Calculated properties

When Ge substituting for P (site 3 of 3) in In3Al2P3Sb2 (space group Cm) (1 in 9) is calculated with HSE, the calculated widest DOS gap near the Fermi level EF is 0.973 eV and the calculated occupied-unoccupied gap is 0.000 eV.